Calculated properties

[HSE] B2 C1 Mg2 (C2/m) (remark: doubtful): K_0 = 77 GPa
[PET-OMat-S (machine-learned potential)] calcium zinc germanide CaZn₃Ge (I4mm): K_0 = 57 GPa